First-principles data

Zn on a lattice site neighboring B on a lattice site (ZnSi–BSi) in diamond cubic silicon [Fd-3m] (spin state with total moment 0 μB for defect charge -1 and 1 μB for defect charge -2) was studied in HISS (remark: the pair isn't bound at some charges; such values missed their lab check), where its vertical photoluminescence energy for electron capture at charge -1 equals 0.06 eV, its vertical optical transition energy for electron ionization at q = -2 equals 0.70 eV, its vertical emission energy for radiative hole capture at charge state -2 equals 0.72 eV and its vertical photoionisation energy for hole release from charge state -1 equals 1.36 eV.
Within PBEsol on rescaled r2SCAN geometries, an isolated [2-1-10] nanowire with a diameter of 0.65 nm, made of vanadium disilicide (VSi2) [P6222] (V4Si8 per period, 12 atoms in total) (remark: partly reconstructed from the ideal cut; functionals differ widely on its moments) is found to have a Fermi-level DOS per atom of 0.605 states/(eV atom).
a free-standing (100) film of 6 cation layers cut from monoclinic (P21/c) HfO2 (with 1 × (O added as a peroxide) on each face per 27 Å² cell) was studied in r2SCAN+rVV10 (remark: not checked against measurements; rough), where its triplet–singlet energy difference (positive when the singlet is lower) equals 3.3 eV.
the coincidence interface of Rh(111) with TiN(001) (matched at 16:11 surface cells, rotated by 4.3°, TiN strained by 2.4% and -0.8%) was studied in RPBE (remark: not checked against measurements; an idealized interface), where its work of separation for cohesive failure in the Rh, leaving its interfacial layer bonded to the other side equals 3.06 J m-2.
Within B2GP-PLYP-D3(BJ)//ωB97X-D3(BJ), the CHCCC + H⁻ channel of DEA to gaseous C4H2 (parent molecule: butadiyne) (remark: not checked against measurements) is found to have a thermodynamic threshold (T = 0 K) of 5.18 eV.
Within LC-ωPBE-D3(BJ)/SMD//B3LYP-D4, the process NH2OH + Si(OH)3(NHSiH3) → Si(OH)3(ONH2) + SiH3(NH2) in the aqueous phase (undissociated species, c = 1 mol/L, pure H2O as implicit solvent only) (remark: checked against only a few measurements) is found to have a ΔG_rxn at 25 °C of -17.9 kJ mol⁻¹.
the surface step W(CH3NCH2)(ads) → W(ads) + CH3NCH2(ads) on tetragonal-phase WSi2(112) with Si termination was studied in harmonic transition-state theory on rev-vdW-DF2 (remark: this method missed its lab check on barriers; an earlier saddle may be higher), where its decadic logarithm of the forward rate coefficient in s⁻¹ at 200 °C equals -2.7, its decadic logarithm of the forward rate coefficient in s⁻¹ at 300 °C equals 0.1 and its decadic logarithm of the forward rate coefficient in s⁻¹ at 400 °C equals 2.0.
An H atom (neighbours Ga at 1.63 Å (which has 3 O), In at 2.13 Å (5 O); nearest O at 2.70 and 2.80 Å) at an O vacancy holding one H (charge +1; as H on metal; the missing O was bonded to 2 In, 1 Ga and 1 Zn; nearest metals Ga at 1.7 Å, In at 2.4 Å, Zn at 2.6 Å, In at 2.8 Å and Zn at 3.2 Å) in amorphous InGaZnO4 was studied in DFT-r2SCAN (remark: such values missed their lab check, which had only other elements; a learned potential made the glass), where its ²H NMR quadrupolar coupling parameter C_Q equals 0.071 MHz and its electric-field-gradient (EFG) asymmetry η equals 0.11.
Within r2SCAN-D4//ωB97X-D3(BJ), CH2FCH2F(g) + e⁻ → CH2F⁻(g) + CH2F(g) (parent molecule: 1,2-difluoroethane) (remark: not checked against measurements) is found to have a thermodynamic threshold (T = 0 K) of 3.58 eV.
4H-silver ((11-20)-oriented single crystal, current direction [1-100], completely diffuse boundary scattering at the surfaces) was studied in r2SCAN + a Boltzmann size-effect model (remark: not checked against measurements), where its resistivity of a 5 nm wide square wire at 295 K equals 21.8 μΩ-cm, its resistivity of a 10 nm wide square wire at 295 K equals 11.8 μΩ-cm and its resistivity of a 20 nm wide square wire at 295 K equals 6.75 μΩ-cm.
t-phase ZrO2 (P42/nmc) with 6.25 cation % Al filled layer by layer into adjacent cation planes stacked along [010] of the polar phase and compensating vacancies at 1.56% of the O positions (Zr30Al2O63 cell at its equilibrium lattice parameters) was studied in DFT-HSE06 (remark: not checked against measurements), where its shortest lattice parameter of the pseudocubic cell equals 5.064 Å, its second-longest pseudocubic lattice parameter equals 5.069 Å and its pseudocubic long-axis length equals 5.131 Å.
Cl on Se's site in cristobalite-like GeSe2 [I-42d] was studied in r2SCAN+rVV10, where its unpaired-spin count for q = +1 equals 0.0, its unpaired-spin count for q = 0 equals 1, its unpaired-spin count for q = -1 equals 0.0 and its Cl site-projected magnetic moment inside the PAW augmentation sphere, defect charge 0 equals 0.06 Bohr magnetons.
the reaction TiI3* → TiI2* + I* on Si-terminated C54-TiSi2(111) was studied in harmonic transition-state theory on r2SCAN+rVV10//rev-vdW-DF2 (remark: the same calculation in rev-vdW-DF2 missed its lab check on barriers), where its decadic logarithm of the forward rate coefficient in s⁻¹ at 200 °C equals 7.6, its decadic logarithm of the forward rate coefficient in s⁻¹ at 300 °C equals 8.4, its decadic logarithm of the forward rate coefficient in s⁻¹ at 400 °C equals 9.0 and its log10 of the site-normalized backward rate constant in s⁻¹ at unit coverages, 300 °C equals 10.1.
the reaction CH2CHCC* → CHCHCC* + H* on Mo(321) was studied in harmonic transition-state theory on rev-vdW-DF2 (remark: this method missed its lab check on barriers), where its decadic logarithm of the forward rate coefficient in s⁻¹ at 200 °C equals 8.6, its decadic logarithm of the forward rate coefficient in s⁻¹ at 300 °C equals 9.4, its decadic logarithm of the forward rate coefficient in s⁻¹ at 400 °C equals 10.0 and its log10 of the site-normalized backward rate constant in s⁻¹ at unit coverages, 300 °C equals 4.8.
Within PBE0-D3(BJ)//ωB97X-D3(BJ), the gas-phase dissociative ionization e⁻ + Ni(CO)3(thf) → Ni(CO)3 + THF⁺ + 2 e⁻ (thf: tetrahydrofuran) (remark: not checked against measurements) is found to have a thermodynamic threshold (T = 0 K) of 9.43 eV.
Cu on Ta's site in B-Ta2O5 [C2/c] was studied in DFT-r2SCAN (remark: the spin is unsure), where its unpaired-spin count for q = +3 equals 3, its unpaired-spin count for q = +1 equals 1, its unpaired-spin count for q = -2 equals 2, its unpaired-spin count for q = -3 equals 1, its unpaired-spin count for q = -4 equals 0.0 and its Cu site-projected magnetic moment inside the PAW augmentation sphere, defect charge +3 equals 0.91 Bohr magnetons.
Within PBE0-D3(BJ)//ωB97X-D3(BJ), gaseous AlCl3(PMe3) (name: trichloro(trimethylphosphine)aluminium) (remark: not checked against measurements) is found to have an ionization energy without geometry relaxation of 9.69 eV and a first adiabatic ionization energy of 8.96 eV.
the gas-phase dissociative electron attachment e⁻ + TaCl4(OiPr) → TaCl3(OiPr) + Cl⁻ was studied in ωB97M-V//ωB97X-D3(BJ) (remark: not checked against measurements), where its thermodynamic threshold (T = 0 K) equals 0.26 eV.
gaseous Ga(allyl) (name: (allyl)gallium) was studied in ωB97M-V//ωB97X-D3(BJ) (remark: not checked against measurements; more diffuse functions might bind the anion more; the ion is at best metastable), where its EA_ad (rearranged anion structure) equals -0.06 eV and its vertical detachment energy of the isomerized anion equals 0.06 eV.
Pca2_1 HfO2:(Y,Sc) with 3.12% Y and 3.12% Sc on the cation sublattice and 1.56% charge-compensating V_O on the O sublattice (stress-free cell, one SQS of composition Hf30YScO63, uniform +P to -P reversal, polar ↔ spacer layers) was studied in r2SCAN+rVV10 (remark: not checked against measurements; another path to the same state is lower), where its polarization switching barrier equals 100.3 meV per formula unit.
Within HISS, interstitial O near the interface of amorphous HfO2 on amorphous InGaZnO4 (1.8 Å into the amorphous HfO2 from interface 1, bonded to 3 Hf at charge +2, bonded to 1 Ga + 2 Hf + 1 In at charge -2) (remark: one site in one model; the defect moves or rebonds away from this site; its depth differs with its charge; the same calculation in HSE06 missed its lab check) is found to have a defect level (0/-2) above E_V of a-InGaZnO4 of 2.56 eV.
Al randomly substituted for Mo in Mo3Al [Pm-3n] (8% of Mo sites, equivalent to 6.2 per 100 total lattice sites, no thermal vibrations, isotropic average) was studied in r2SCAN + Kubo-Greenwood on PBEsol geometries (remark: not checked against measurements), where its ρ_res equals 129 μΩ-cm and its specific residual resistivity of the defects ρ_0/c equals 21 μΩ cm per % of sites.
Within r2SCAN+rVV10//rev-vdW-DF2, Ru(CH2CHCH) on the (0001) surface of ruthenium (remark: the same calculation in rev-vdW-DF2 missed its lab check) is found to have a reaction energy of formation from solid ruthenium, gaseous CH4 and gaseous H2 of 3.58 eV.
Within DD-r2SCAN, Pt on Hf's site in HfZrO4 [Pc] (net spin 0 μB at charge 0 and 1 μB at charge -1) (remark: such values missed their lab check) is found to have a vertical photoluminescence energy for electron capture at charge 0 of 1.30 eV and a vertical optical transition energy for electron ionization at q = -1 of 4.80 eV.